Sn2Ni3Sr in P6_3/mmc by r2SCAN => mean Bader basin volume V_Bader of Sr 20.4 Å³, mean Bader basin volume V_Bader of Ni 15.3 Å³, mean Bader basin volume V_Bader of Sn 25.3 Å³
KTh2P3O12 in C2/c by r2SCAN => mean Bader basin volume V_Bader of K 20.5 Å³, mean Bader basin volume V_Bader of Th 16.8 Å³, mean Bader basin volume V_Bader of P 2.8 Å³, mean Bader basin volume V_Bader of O 15.0 Å³
ZrIr2Zn in Fm-3m by r2SCAN => mean Bader basin volume V_Bader of Zr 11.4 Å³, mean Bader basin volume V_Bader of Ir 20.1 Å³, mean Bader basin volume V_Bader of Zn 10.9 Å³
Bi2FrF7 in Cmmm by r2SCAN => mean Bader basin volume V_Bader of Fr 41.1 Å³, mean Bader basin volume V_Bader of Bi 16.9 Å³, mean Bader basin volume V_Bader of F 17.0 Å³
URb2BrCl6 in P1 by r2SCAN+U => mean Bader basin volume V_Bader of Rb 29.5 Å³, mean Bader basin volume V_Bader of U 17.3 Å³, mean Bader basin volume V_Bader of Br 49.5 Å³, mean Bader basin volume V_Bader of Cl 34.2 Å³
Hg2TeBr3 in P21/c by r2SCAN+rVV10 => mean Bader basin volume V_Bader of Hg 24.9 Å³, mean Bader basin volume V_Bader of Te 32.0 Å³, mean Bader basin volume V_Bader of Br 34.2 Å³
Be13Dy in Fm-3c by r2SCAN => mean Bader basin volume V_Bader of Dy 15.7 Å³, mean Bader basin volume V_Bader of Be 8.9 Å³
Co5PaP2 in Immm by r2SCAN => mean Bader basin volume V_Bader of Pa 18.3 Å³, mean Bader basin volume V_Bader of Co 10.9 Å³, mean Bader basin volume V_Bader of P 12.8 Å³
Zn5Sc4Sr in P4/mmm by r2SCAN => mean Bader basin volume V_Bader of Sr 20.2 Å³, mean Bader basin volume V_Bader of Sc 12.6 Å³, mean Bader basin volume V_Bader of Zn 26.2 Å³
Ga2PdRhCa in I-4m2 by r2SCAN => mean Bader basin volume V_Bader of Ca 13.9 Å³, mean Bader basin volume V_Bader of Rh 21.5 Å³, mean Bader basin volume V_Bader of Pd 20.9 Å³, mean Bader basin volume V_Bader of Ga 17.6 Å³
BiZr2Sb2 in P4/mbm by r2SCAN => mean Bader basin volume V_Bader of Zr 16.1 Å³, mean Bader basin volume V_Bader of Bi 31.6 Å³, mean Bader basin volume V_Bader of Sb 29.9 Å³
IrCo2Hf5 in I4/mcm by r2SCAN => mean Bader basin volume V_Bader of Hf 15.3 Å³, mean Bader basin volume V_Bader of Co 18.5 Å³, mean Bader basin volume V_Bader of Ir 29.7 Å³
PuBa2RbO6 in P2_1/c by r2SCAN+U => mean Bader basin volume V_Bader of Rb 24.0 Å³, mean Bader basin volume V_Bader of Ba 25.5 Å³, mean Bader basin volume V_Bader of Pu 13.0 Å³, mean Bader basin volume V_Bader of O 16.2 Å³
Sc4Y2C3S3 in C2/c by r2SCAN => mean Bader basin volume V_Bader of Y 13.6 Å³, mean Bader basin volume V_Bader of Sc 10.1 Å³, mean Bader basin volume V_Bader of C 19.2 Å³, mean Bader basin volume V_Bader of S 24.9 Å³
TlRb2SbCl6 in P2_1/c by r2SCAN+rVV10 => mean Bader basin volume V_Bader of Rb 28.7 Å³, mean Bader basin volume V_Bader of Tl 31.0 Å³, mean Bader basin volume V_Bader of Sb 18.4 Å³, mean Bader basin volume V_Bader of Cl 35.2 Å³
InAg3F7 in Cm by r2SCAN => mean Bader basin volume V_Bader of Ag 18.3 Å³, mean Bader basin volume V_Bader of In 11.1 Å³, mean Bader basin volume V_Bader of F 13.1 Å³
Cr4P7O24 in P-1 by r2SCAN+U => mean Bader basin volume V_Bader of Cr 7.5 Å³, mean Bader basin volume V_Bader of P 2.8 Å³, mean Bader basin volume V_Bader of O 14.8 Å³
C38H38O4 in P-1 by r2SCAN+rVV10 => mean Bader basin volume V_Bader of C 10.4 Å³, mean Bader basin volume V_Bader of H 6.3 Å³, mean Bader basin volume V_Bader of O 15.7 Å³
BaLa5Zn4 in P4/mmm by r2SCAN => mean Bader basin volume V_Bader of Ba 42.5 Å³, mean Bader basin volume V_Bader of La 30.8 Å³, mean Bader basin volume V_Bader of Zn 28.2 Å³
GaPb2SbS5 in Cmc2_1 by r2SCAN => mean Bader basin volume V_Bader of Pb 24.0 Å³, mean Bader basin volume V_Bader of Ga 12.4 Å³, mean Bader basin volume V_Bader of Sb 21.7 Å³, mean Bader basin volume V_Bader of S 27.4 Å³
SnCaSiS4 in P2_1/m by r2SCAN+rVV10 => mean Bader basin volume V_Bader of Ca 13.7 Å³, mean Bader basin volume V_Bader of Sn 22.9 Å³, mean Bader basin volume V_Bader of Si 5.4 Å³, mean Bader basin volume V_Bader of S 29.5 Å³
Hf2VS4 in C2/m by r2SCAN => mean Bader basin volume V_Bader of Hf 12.8 Å³, mean Bader basin volume V_Bader of V 10.7 Å³, mean Bader basin volume V_Bader of S 23.6 Å³
Pt12RuMn3 in P4/mmm by r2SCAN => mean Bader basin volume V_Bader of Mn 9.6 Å³, mean Bader basin volume V_Bader of Ru 13.2 Å³, mean Bader basin volume V_Bader of Pt 16.5 Å³
HgFr4Sb2 in R-3m by r2SCAN+rVV10 => mean Bader basin volume V_Bader of Fr 51.2 Å³, mean Bader basin volume V_Bader of Hg 39.4 Å³, mean Bader basin volume V_Bader of Sb 61.7 Å³